DFT results

Crystal, Symmetry, System, Method, Remark, Magnetic moment per atom [Bohr magnetons per atom]
orthorhombic SrCuCo2F8, "Cmmm, no. 65", "(010) facet, 7.2 Å slab", r²SCAN+rVV10, -, 0.58
AuCu3-type UPb3, "Pm-3m, no. 221", "(111) facet, 10.9 Å slab", PBEsol, not the ground state; doubtful, 0.01
tetragonal Hf4RuCo, "P4/mmm, no. 123", -, r²SCAN, -, 0.18
tetragonal FeCo4Ga5, "P4/mmm, no. 123", "(110) facet, 8.0 Å slab", r²SCAN, -, 0.44